With DFT (r2SCAN), we obtain for La₄YAl₃O₁₂ (P1̄, no. 2) (remark: doubtful) an electron effective mass of 2.04 electron masses.